First-principles data

HSE03+SOC predicts that a (010)-oriented Cs2I5Li3 surface (space group C2/m) (t_film = 7.0 Å) has a theoretical bandgap of 4.05 eV.
r2SCAN+rVV10 gives Hf2ZrSnSe8 (space group C2/m) a theoretical bandgap of 0.00 eV.
hybrid DFT (HSE06) gives a (001)-oriented Ag8Cu surface (space group P-1) (t_film = 18.3 Å) a theoretical bandgap of 0.00 eV.
hybrid DFT (HSE06) predicts that half-Heusler ZrNiGe (space group F-43m) has a theoretical bandgap of 0.83 eV.
HSEsol gives a (100)-oriented CaCoRuSi2 surface (space group I-4m2) (t_film = 6.0 Å) a theoretical bandgap of 0.00 eV.
hybrid DFT (HSE06) predicts that Ag4Au5In2 (space group Pbam) has a theoretical bandgap of 0.00 eV.
HSEsol gives a thin (110)-oriented layer of Ge4IrPt (approximately 8 Å thick) a theoretical bandgap of 0.00 eV.
HISS predicts that Se2Te2TiZr (space group Pm) has a theoretical bandgap of 0.00 eV.